First-principles data

Bi$_{4}$AuMo$_{2}$ReO$_{16}$ (space group P1) | r2SCAN | elastic shear modulus 17 GPa | elastic modulus 45 GPa
Y$_{6}$PtTe$_{5}$ (space group P$\bar{3}$m1) | HSE06 | calculated band gap 0.00 eV
KNi5Ge3 (space group P4/mmm) | r2SCAN | net magnetic moment μ 0.00 μB/atom
SrO2 (space group C2/c), (10-1) surface | r2SCAN | ionization potential 4.66 eV
CsSc$_{2}$ZrTe$_{2}$ (space group P4/mmm) | PBEsol | bulk elastic modulus 47 GPa
c-boron nitride, (110)-oriented surface | r2SCAN+D4 | surface energy σ 3.26 J/m^2
monoclinic barium bismuth oxide (space group C2/m), neutral vacancy on the bismuth sublattice (VBi), Bi-rich | r2SCAN | ΔE$_{f}$ 3.76 eV
Lu$_{3}$Y$_{2}$Ge$_{3}$ (space group P6$_{3}$/mcm) | r2SCAN | bulk elastic modulus 78 GPa
MgBe$_{4}$Se$_{2}$S$_{3}$ (space group C2) | HSE06 | hole Fermi surface complexity factor (HSE06) 1.0 | HSE06 hole effective mass along the lightest direction 0.63 m0 | HSE06 hole effective mass along the heaviest direction 1.29 m0 | smallest HSE06-calculated vertical energy distance from the hole band to the next band near the VB edge 0.05 eV | assured N$_{v}$*K* for holes (HSE06) 1.0 | assured DOS mass m$_{d}$* for holes from HSE06 0.88 m0
Mg$_{26}$TiO$_{27}$ (space group Fm$\bar{3}$m) | r2SCAN | E$_{form}$ -2.94 eV atom⁻¹
Zn$_{2}$ReAs$_{3}$O$_{13}$ (space group P$\bar{3}$) | r2SCAN+rVV10 | elastic shear modulus 54 GPa | elastic modulus 138 GPa
Tm$_{3}$AlO$_{6}$ (space group Cmc2$_{1}$), ruthenium interstitial defect (Ru$_{i}$) | r2SCAN, against HSE06's band edges (remark: 4f levels left out) | position of the defect's donor level below E$_{CBM}$ 2.56 eV | acceptor charge transition level referenced to the VBM 4.96 eV | depth of the deepest CTL from the closest band edge 2.88 eV
Li$_{2}$MgAl$_{2}$S$_{5}$ (space group P2$_{1}$) | DD-r2SCANH | E$_{g}$^dir − E$_{g}$ (DD-r2SCANH) 0.00 eV
Ti12GeW2O32 (space group C2), (001) surface | r2SCAN+rVV10 | ionisation energy I at the semilocal level 8.91 eV | EA (semi-local DFT) 7.49 eV
Bi$_{2}$MgO$_{4}$ (space group P2$_{1}$/c) | r2SCAN+rVV10 | bulk elastic modulus 47 GPa
Ti$_{4}$ReN$_{5}$ (space group I4/m), neutral vacancy on the nitrogen sublattice (VN), N-rich | r2SCAN | ΔE$_{f}$ -0.31 eV